Calculated properties

GaN (P63mc) with O on 6.25% of the N sites (2.7×10²¹ cm⁻³), periodic array of neutral dopants, at the undoped r2SCAN lattice, no spin-orbit coupling by TASK on r²SCAN geometries (remark: not checked against measurements) => εF − εc for rigid undoped-host bands at matched electron concentration 1.897 eV, Fermi-level density of states N(EF) for the same number of electrons in rigid host bands 3.5e+21 per eV per cm³
aqueous ligand substitution [ZrF₃(OH)(H₂O)₄] + HF → [ZrF₄(H₂O)₄] + H₂O by ωB97M-V/SMD//B3LYP-D4 with 12 explicit outer waters (remark: not checked against measurements, and ωB97M-V/SMD's mean absolute error on binding constants is 1.8 log units) => decadic logarithm of Keq at 25 °C 8.7, standard reaction free energy ΔG° at 25 °C -49.9 kJ mol⁻¹